At the r²SCAN level, CoAl [Pm-3m] (in uniaxial strain normal to (100), lateral lattice held) (remark: run without spin, though a magnetic state lies lower at the highest stress; past the first instability in r2SCAN) shows a strain energy (at 48% tensile strain) of 999.0 meV/atom, a strain energy (at 51% tensile strain) of 1085.0 meV/atom, a strain energy (at 54% tensile strain) of 1171.9 meV/atom, a strain energy (at 57% tensile strain) of 1259.2 meV/atom, a strain energy (at 60% tensile strain) of 1346.4 meV/atom and a strain energy (at 63% tensile strain) of 1433.3 meV/atom.
At the HSE06 on r²SCAN geometries level, the recoil ejection of GeBr from the surface of initially clean Ge(100)-p(2×2) (asymmetric dimers) with 0.8 HBr/nm² added (1.28 nm² cell, 0 K, initial velocity along the outward normal given to the whole GeBr unit, which is anchored by 3 Ge-Ge bonds and whose Ge sits 2.23 Å below the top atom) (remark: the same calculation in r2SCAN missed its lab check on differences between elements' cohesive energies) shows a frozen-atom removal energy (to take neutral GeBr far away with every atom frozen) of 5.13 eV.
At the optB88-vdW//rev-vdW-DF2 level, the reaction Si2H6* → 2 SiH3* on Ni-terminated δ-Ni2Si(100) (axes b < a < c) precovered with 13.4 Si per nm² (lateral cell area: 1.05 nm²) (remark: the same calculation in rev-vdW-DF2 missed its lab check on clean surfaces' barriers; the clean surface was searched harder than the layer; it binds differently on the clean surface) shows an energy of the transition state less that on the clean surface, both relative to the gas of 2.82 eV.
According to HSE, interstitial H near the interface of amorphous ZrO2 on amorphous Al2O3 (0.3 Å into the amorphous Al2O3 from interface 2, bonded to 1 O at charge +1, bonded to 2 Zr at charge -1) (remark: one site in one model; its depth differs with its charge; this method missed its lab check) has a transition level above valence band of amorphous ZrO2 (+1/-1) of 3.61 eV, a transition level below conduction band of amorphous ZrO2 (+1/-1) of 1.45 eV, a transition level above valence band of amorphous Al2O3 (+1/-1) of 3.22 eV and a transition level below conduction band of amorphous Al2O3 (+1/-1) of 2.22 eV.